Compound & Symmetry & Functional & Result \\
\hline
SrPd$_{2}$Zn$_{2}$ & No. 139 & DFT-r2SCAN & bulk modulus 79 GPa \\
NaBa$_{3}$SbO$_{6}$ & No. 167 & r²SCAN+U ΔSCF, scaled to measurement & predicted lowest Ce³⁺ 4f → 5d excitation energy 3.17 eV \\